DFT results

Compound; Space group; Theory; Formation energy difference (RPA − DFT) [eV/atom]
HfSnF6 (hafnium tin fluoride); No. 148; derived from VASP (r²SCAN) and from the RPA on formation and cohesion (on r²SCAN's orbitals); 0.15
IrIn2 intermetallic; No. 225; derived from ABINIT (r²SCAN) and from the RPA on formation and cohesion (on r²SCAN's orbitals); 0.07
Sc12Ni5In intermetallic; No. 71; derived from VASP (r²SCAN) and from the RPA on formation and cohesion (on r²SCAN's orbitals); 0.01
FeSe2; Pa-3; derived from our DFT code (r²SCAN) and from the RPA on formation and cohesion (on r²SCAN's orbitals); -0.14
CuAt; No. 216; derived from VASP (r²SCAN) and from the RPA on formation and cohesion (on r²SCAN's orbitals); -0.16